Relaxed structures from a DFT study of a 4-layer stack of GaS in AbbA BccB CaaC AccA stacking; sites lettered from the bottom, anions in capitals

They can include metastable forms, forms that only their symmetry keeps from distorting, and reference structures, such as a clean host or a free molecule. Many lattices were held, and may come from another functional.

A free-standing sheet (8 Ga and 8 S atoms), relaxed in r2SCAN+rVV10:
16
Lattice="3.0972 -1.7882 0 3.0972 1.7882 0 0 0 42" pbc="T T F"
S 0 0 7.038
Ga 2.065 0 8.115
Ga 2.065 0 10.552
S 0 0 11.628
S 2.065 0 14.816
Ga 4.13 0 15.891
Ga 4.13 0 18.328
S 2.065 0 19.404
S 4.13 0 22.586
Ga 0 0 23.661
Ga 0 0 26.099
S 4.13 0 27.174
S 0 0 30.383
Ga 4.13 0 31.458
Ga 4.13 0 33.896
S 0 0 34.972

A free-standing sheet (8 Ga and 8 S atoms), relaxed in rev-vdW-DF2:
16
Lattice="3.1181 -1.8002 0 3.1181 1.8002 0 0 0 43" pbc="T T F"
S 0 0 7.517
Ga 2.079 0 8.61
Ga 2.079 0 11.064
S 0 0 12.158
S 2.079 0 15.289
Ga 4.157 0 16.382
Ga 4.157 0 18.836
S 2.079 0 19.929
S 4.157 0 23.055
Ga 0 0 24.148
Ga 0 0 26.602
S 4.157 0 27.695
S 0 0 30.858
Ga 4.157 0 31.952
Ga 4.157 0 34.406
S 0 0 35.499

A free-standing sheet (8 Ga and 8 S atoms), relaxed in optB86b-vdW:
16
Lattice="3.1107 -1.796 0 3.1107 1.796 0 0 0 43" pbc="T T F"
S 0 0 7.523
Ga 2.074 0 8.619
Ga 2.074 0 11.068
S 0 0 12.165
S 2.074 0 15.291
Ga 4.148 0 16.387
Ga 4.148 0 18.836
S 2.074 0 19.932
S 4.148 0 23.053
Ga 0 0 24.149
Ga 0 0 26.598
S 4.148 0 27.694
S 0 0 30.851
Ga 4.148 0 31.947
Ga 4.148 0 34.396
S 0 0 35.492

A free-standing sheet (8 Ga and 8 S atoms), relaxed in LDA:
16
Lattice="3.059 -1.7661 0 3.059 1.7661 0 0 0 42" pbc="T T F"
S 0 0 7.315
Ga 2.039 0 8.397
Ga 2.039 0 10.807
S 0 0 11.89
S 2.039 0 14.905
Ga 4.079 0 15.988
Ga 4.079 0 18.398
S 2.039 0 19.482
S 4.079 0 22.495
Ga 0 0 23.578
Ga 0 0 25.989
S 4.079 0 27.073
S 0 0 30.133
Ga 4.079 0 31.216
Ga 4.079 0 33.626
S 0 0 34.709
